Task: estimate the r2SCAN+rVV10 result for a surface Ga atom (bonded to 3 O, and to N of the adsorbate; level with the adsorbate-free surface's top heavy atom) beside reacted SiH3(NiPr2) (split into C6H16NSi (on Ga and O) and H (on Ga)) on pristine (010) facet of β-phase Ga2O3 (surface coverage 0.73 nm⁻²) (remark: the surface is metastable, as it has a lower form; other products may be lower).
Answer: minimum bond distance r_min(Ga–O) 1.82 angstrom, maximum bond distance r_max(Ga–O) 1.92 angstrom and Ga(surface)-N(adsorbate) bond distance 2.00 angstrom